{"compound": "elementary step Al(CH3)2* + TiBr4* → Al(CH3)2Br* + TiBr3* on the Al-terminated (110) surface of γ-TiAl", "method": "RPBE//rev-vdW-DF2", "remark": "may include the slab's own magnetism; a lower minimum lies just before the saddle", "reaction barrier referenced to the separately adsorbed reactants [eV]": 0.12}
{"compound": "the gas-phase dissociation LaI2⁻ → LaI + I⁻", "method": "ωB97M-V//ωB97X-D3(BJ)", "remark": "not checked against measurements; a ground state's spin is unsure; spin-contaminated", "D(0 K) [eV]": 2.35}
{"compound": "asymmetric 90° grain boundary (1 -1 0)/(0 0 -1) in D023 Al3Zr", "method": "r²SCAN + Landauer transport", "remark": "this method missed its lab check on pure metals' clean boundaries; a form of nearly equal energy has another resistance", "resistance-area product [fΩ m²]": 3.67, "average electron reflection coefficient, incident from the (1 -1 0) grain [%]": 64.3, "average electron reflection coefficient, incident from the (0 0 -1) grain [%]": 47.6, "areal Landauer conductance [×10¹⁵ S/m²]": 0.1522}
{"compound": "CH3NH2* → CH2NH2* + H* on Ru(0001)", "method": "harmonic transition-state theory on optB88-vdW//rev-vdW-DF2", "remark": "the same calculation in rev-vdW-DF2 missed its lab check on barriers", "log10 of the forward rate constant in s⁻¹ at 200 °C": 5.1, "log10 of the forward rate constant in s⁻¹ at 300 °C": 6.4, "log10 of the forward rate constant in s⁻¹ at 400 °C": 7.3, "log10 kb (s⁻¹ per site, unit coverages) at 300 °C": 5.5, "log10 of the reactive sticking probability at 300 °C": 0.0}
{"compound": "a-HfO2 (6.7 OH/nm²)", "system": "reaction Ru(tmm)(CO)3 → Ru(tmm)(CO)2* + CO (Ru(tmm)(CO)3 = tricarbonyl(trimethylenemethane)ruthenium) at a full inhibitor layer of butanethiol (bound by BuSH + OH* → C4H9S* + H2O; 3.3 per nm²), 1.19 nm² of surface per supercell", "method": "r²SCAN+rVV10", "remark": "not checked against measurements; a structure isn't fully relaxed; from a constrained structure, not a true saddle; one patch of a glass that a learned potential made", "energy of the transition state with respect to the separated reactants [eV]": 3.13, "activation barrier relative to the adsorbed state [eV]": 3.83, "shift of the transition-state energy by the inhibitor, inhibited less uninhibited surface, each at its best site [eV]": 2.43}
{"compound": "the reaction Ti(CH3)(NH2)Cl3* → Ti(NH2)Cl3* + CH3* on N/Ti-terminated TiN(100)", "method": "rev-vdW-DF2", "remark": "this method missed its lab check", "intrinsic activation energy of the surface step, from the adsorbed reactant [eV]": 1.03}
{"compound": "amorphous InGaZnO4 of low density (5.24 g/cm³)", "system": "Zn atom (bonded to 4 O; 2.71 Å from the defect) at an O vacancy holding one H (charge +1; as H on metal; the missing O was bonded to 1 In, 1 Ga and 1 Zn; nearest metals Zn at 1.9 Å, In at 2.2 Å, Zn at 2.7 Å, Ga at 2.9 Å and In at 3.2 Å)", "method": "DFT-r2SCAN", "remark": "such values missed their lab check; a learned potential made the glass", "C_Q(⁶⁷Zn) [MHz]": 21.1, "η (EFG)": 0.45}
{"compound": "a-InGaZnO (In:Ga:Zn = 5:1:3)", "system": "Zn atom (bonded to 4 O and 1 H; to 4 O without the defect; 1.76 Å from the defect) at interstitial H (charge -1; as H on metal; nearest metals Zn at 1.7 Å, Zn at 1.8 Å, Zn at 1.9 Å, In at 3.3 Å and In at 3.3 Å)", "method": "DFT-r2SCAN", "remark": "not checked against measurements; a learned potential made the glass; usually not the lowest form at this charge; without the cell's charged background, about 0.2 eV higher per unit of positive charge; with the core hole its sign may differ", "ΔEB(Zn 1s, initial state) with respect to the pristine-film Zn average [eV]": 0.09, "initial-state Zn 1s core-level shift (CLS) from the same atom's binding energy in the pristine structure [eV]": -0.15}
{"compound": "IrF5* + AlH3F* -> IrHF5* + AlH2F* on Al/Ir-terminated IrAl (110)", "method": "harmonic transition-state theory on r²SCAN+rVV10//rev-vdW-DF2", "remark": "the same calculation in rev-vdW-DF2 missed its lab check on barriers; a bond is so stretched that an adsorbate may be little more than its pieces; only an estimate, as no saddle converged", "log10 kb (s⁻¹ per site, unit coverages) at 300 °C": 6.2}
{"compound": "free-standing ZrO2 slab (parent phase: monoclinic P21/c, orientation: (100), cation layers: 6)", "system": "2 O adsorbed as peroxide per 28 Å² cell on each surface", "method": "r²SCAN+rVV10", "remark": "not checked against measurements; the k-mesh can miss a band edge", "E_vac − E_VBM averaged over both surfaces [eV]": 7.92, "electron affinity averaged over both surfaces [eV]": 4.85, "calculated electronic band gap (counting any surface states) [eV]": 3.1}
{"compound": "α-Al2O3", "space_group": "R-3c", "system": "Ge on Al's site next to a vacancy of O, charge 0, spin 1/2, about C1 symmetry, nucleus: O with 3 Al at 1.84 to 1.97 Å and 1 Ge at 1.95 Å, 1.95 Å from the atom with the most spin", "method": "DFT-HSE06", "principal component of A(¹⁷O) with the smallest absolute value [MHz]": -48.1, "principal component of A(¹⁷O) with the second-largest magnitude [MHz]": -48.6, "¹⁷O A-tensor eigenvalue of largest magnitude [MHz]": -71.9, "core contribution to the ¹⁷O Fermi contact term [MHz]": 5.25}
{"compound": "amorphous SiO2 with 4.1 Si-CH3 groups/nm²", "system": "(dimethylamino)trimethylsilane adsorbed, 1.45 nm² of surface per supercell", "method": "r²SCAN+rVV10", "remark": "one patch of a glass that a learned potential made; the slab may have a lower form", "μ_cell(after adsorption) − μ_cell(before adsorption), positive for the positive end outward [e Å]": -0.04, "zero-point energy (ZPE) contribution to the adsorption energy [eV]": 0.03, "adsorption entropy ΔS_ads at 250 °C and 1 bar, harmonic approximation [J/(mol K)]": -174}
{"compound": "S-site F in free-standing 1T-ZrS2 single layer", "method": "DFT-HSE06", "remark": "depends on the cell's size; not checked against measurements", "E_f(q=0), references F2 gas and α-S [eV]": -1.96}
{"compound": "the gas-phase reaction SiCl3(CH2CH2CH3) + cyclo[NHSiH2NHSiH2] → SiCl2(CH2CH2CH3)(NHSiH2NHSiH2Cl)", "system": "second reactant: a molecular model of a silazane ring of two Si; surface modeled: silicon nitride", "method": "transition-state theory with Eckart tunneling on PW6B95-D3(BJ)//ωB97X-D3(BJ)", "remark": "not checked against measurements; a structure keeps a stray imaginary mode; part of the path wasn't followed, so the barrier may be higher", "log10 of the high-pressure-limit rate constant (cm³ molecule⁻¹ s⁻¹) at 100 °C": -20.1, "log10 of the high-pressure-limit rate constant (cm³ molecule⁻¹ s⁻¹) at 200 °C": -19.2, "log10 of the high-pressure-limit rate constant (cm³ molecule⁻¹ s⁻¹) at 300 °C": -18.7, "log10 of the high-pressure-limit rate constant (cm³ molecule⁻¹ s⁻¹) at 400 °C": -18.2}
{"compound": "amorphous Si3N4 with 4.3 NH2 and 4.3 NH per nm²", "system": "tricarbonyl(cycloheptatriene)molybdenum adsorbed on a full inhibitor layer of acetic acid (bound by AcOH + NH2* → C2H3O2* + NH3; 4.3 per nm²), less one molecule per cell,, 1.16 nm² cell", "method": "transition-state theory on r²SCAN+rVV10", "remark": "not checked against measurements; one patch of a glass that a learned potential made; the slab has a lower form; with estimated vibrations", "Ea(molecular desorption, 250 °C) in the Arrhenius rate law [eV]": 0.74, "base-10 logarithm of the Arrhenius A factor for non-dissociative desorption in s⁻¹ at 250 °C": 17.9, "common logarithm of k_des in s⁻¹ for the molecularly adsorbed species leaving intact at 150 °C": 9.0, "common logarithm of k_des in s⁻¹ for the molecularly adsorbed species leaving intact at 250 °C": 10.8, "common logarithm of k_des in s⁻¹ for the molecularly adsorbed species leaving intact at 350 °C": 11.9}
{"compound": "adsorbate-free Si(100) with tilted dimers in a p(2×2) arrangement", "system": "band of the antisymmetric Si-C stretch of CH3 bonded to Si (mixed with the rock of CH3 bonded to Si; one mode per cell) at the reacting site after the step SiMe3(NMe2) → SiMe3* + NMe2*, computational cell 1.2 nm² in area", "method": "DFT-PBEsol", "remark": "the product may have lower forms", "harm. freq. [cm⁻¹]": 667}